First-principles data

Task: estimate the r2SCAN on r2SCAN+rVV10 geometries result for a surface Al atom (bonded to H and 9 Al; 0.2 Å above the adsorbate-free surface's top heavy atom) beside the adsorbed product of the step N2H4 → NHNH2* + H* (N2H4 dissociates at a bond to H) on bare Al(111) (coverage 0.91 per nm²) (remark: the product may have lower forms).
Answer: ground-state QTAIM charge of Al 0.75 e and Bader charge on Al in the core-hole state, including the charge of the hole -0.62 e

Q: What does r2SCAN give for Cl$_{\mathrm{O}}$–Zn$_{\mathrm{Al}}$ in α-alumina (charge 0, atom: Al with 5 O at 1.78 to 2.01 Å and 1 Cl at 2.13 Å, 2.1 Å from the defect)?
A: The Al Bader charge q (ground state) is 2.50 e and the Bader charge difference Δq of Al (defective minus pristine crystal) is -0.02 e.